Task: estimate the PBE+D3(BJ) result for Hf1 Pt1 Se4 (C2/m) (remark: doubtful).
Answer: DOS within ~0.2 eV of EF 0.136 states/eV per atom

Q: What does DFT-PBE give for Ti4NbN5 (C2/m) (-1% uniaxial strain along [100])?
A: The DOS within ~0.2 eV of EF is 0.433 states/eV per atom, the E(ε) − E(0) is 1.181 meV/atom and the uniaxial stress (+ tensile, − compressive) is -3.749 GPa.

Task: estimate the WC result for ordered GaSb0.75As0.25 (P3m1).
Answer: DOS within ~0.2 eV of EF 0.041 states/eV per atom

Task: estimate the DFT-PBE result for Nb1 O6 Sr2 Ti1 (P4/mmm) (+1.6% biaxial strain in (110), no Poisson relaxation).
Answer: DOS within ~0.2 eV of EF 0.220 states/eV per atom

Task: estimate the DFT-PBE result for Au4PbGeP4 (Amm2) (+0.75% biaxial strain in the (010) plane).
Answer: DOS within ~0.2 eV of EF 0.340 states/eV per atom, E(ε) − E(0) 1.690 meV/atom and mean in-plane stress σ∥ (positive = tensile) 1.699 GPa

Task: estimate the DFT (LDA) result for Sn2GeSi (Pmm2) (+0.5% biaxial strain in the (001) plane).
Answer: DOS within ~0.2 eV of EF 0.060 states/eV per atom, E(ε) − E(0) 0.328 meV/atom and mean in-plane stress σ∥ (positive = tensile) 0.475 GPa

Task: estimate the DFT-r2SCAN result for Ti2Ru4PtAl3 (R3m).
Answer: DOS within ~0.2 eV of EF 0.326 states/eV per atom

Task: estimate the DFT-PBEsol result for Ca1 Ga2 Pb2 Zr1 (Amm2).
Answer: DOS within ~0.2 eV of EF 0.552 states/eV per atom

Q: What does revPBE give for A15 trivanadium silicide (Pm-3n)?
A: The DOS within ~0.2 eV of EF is 1.480 states/eV per atom.

Task: estimate the DFT-PBEsol result for rock-salt zirconium nitride (under biaxial strain of +3% in the (001) plane).
Answer: DOS within ~0.2 eV of EF 0.342 states/eV per atom, mean Fermi velocity ⟨vF⟩ 9.791 10⁵ m/s, E(ε) − E(0) 38.58 meV/atom and mean in-plane stress σ∥ (positive = tensile) 16.16 GPa

Task: estimate the DFT-PBE result for Mo1 Nb1 Si1 (P-62m).
Answer: DOS within ~0.2 eV of EF 0.409 states/eV per atom

Task: estimate the DFT-PBEsol result for O4 Pb1 V1 (Cmmm) (remark: not the ground state).
Answer: DOS within ~0.2 eV of EF 0.261 states/eV per atom, spin polarization P close to the Fermi level 37.13 % and largest on-site spin moment 0.718 μ_B

Task: estimate the DFT-r2SCAN result for Na4MnN2S (P4/mmm) (at 6 GPa).
Answer: DOS within ~0.2 eV of EF 0.223 states/eV per atom

Task: estimate the DFT-r2SCAN result for Ag3 Au1 In1 (R3m) (+1.5% biaxial strain in (0001), no Poisson relaxation) (remark: doubtful).
Answer: DOS within ~0.2 eV of EF 0.318 states/eV per atom and E(ε) − E(0) 4.682 meV/atom

Task: estimate the DFT-PBE result for I1 Ni2 P1 (Cm) (under biaxial strain of +1.2% in the (001) plane).
Answer: DOS within ~0.2 eV of EF 0.673 states/eV per atom, E(ε) − E(0) 2.793 meV/atom and mean in-plane stress σ∥ (positive = tensile) 2.045 GPa

Q: What does WC give for ordered PdSi0.25Ge0.75 (I4mm) (uniaxially strained by -2.4% along [100])?
A: The DOS within ~0.2 eV of EF is 0.275 states/eV per atom, the E(ε) − E(0) is 6.092 meV/atom and the uniaxial stress (+ tensile, − compressive) is -5.539 GPa.